Calculated properties

crystal; symmetry; functional; reflectance (450 nm) [%]; reflectance (550 nm) [%]; reflectance (633 nm) [%]; reflectance (650 nm) [%]
InAu2Mg2; P4/mbm, No. 127; r2SCAN meta-GGA; 82; 81; 83; 84
ZnPtPd; Pm, No. 6; r2SCAN meta-GGA; 56; 61; 65; 65
Al2Zn4Ag; R-3m, No. 166; r2SCAN meta-GGA; 90; 89; 89; 88
BiY6Sb2As3; C2/m, No. 12; r2SCAN+rVV10; 36; 35; 37; 37
Al7Pd3; Im-3m, No. 229; r2SCAN meta-GGA; 55; 59; 56; 55
Rh9WTi2; P4/mmm, No. 123; r2SCAN meta-GGA; 72; 65; 65; 65
BiCaBa; P4/nmm, No. 129; r2SCAN+rVV10; 39; 34; 30; 30
CuNiCa2As2; P-6m2, No. 187; r2SCAN meta-GGA; 33; 32; 32; 34
Al2NbTi; I-4m2, No. 119; r2SCAN meta-GGA; 54; 52; 52; 52
Ca3Ag4Ga2; C2/m; r2SCAN meta-GGA; 71; 68; 66; 65
VPd3S4; P-43m, No. 215; r2SCAN meta-GGA; 30; 33; 32; 35
Pt3Ag5; C2/m; r2SCAN meta-GGA; 61; 66; 67; 67